Calculated properties

Calculations on a copper-for-silicon substitution in sinoite (Si2N2O) (M_tot = 3 μ_B at q = 0, M_tot = 2 μ_B at q = -1) with r2SCAN meta-GGA (remark: such values missed their lab check) yield an energy released on relaxing charge state 0 from the equilibrium geometry of charge state -1 to its own of 0.56 eV, a Huang-Rhys parameter for charge state 0, from the relaxed geometry of charge state -1 of 11, an effective phonon energy ħΩ in charge state 0, along the 0/-1 configuration coordinate of 35 meV, an energy released on relaxing charge state -1 from the equilibrium geometry of charge state 0 to its own of 0.59 eV, a Huang-Rhys parameter for charge state -1, from the relaxed geometry of charge state 0 of 11 and an effective phonon energy ħΩ in charge state -1, along the 0/-1 configuration coordinate of 37 meV.
With HSE06 hybrid DFT, we obtain for a defect pair of a native carbon interstitial and a scandium-for-silicon substitution in 4H-SiC [P6_3mc] (at the k site of Si, total magnetic moment 0 μ_B for q = -1 and 1 μ_B for q = -2) a double acceptor level (-/2-) above Ev of 2.74 eV and a double acceptor level (-/2-) below Ec of 0.40 eV.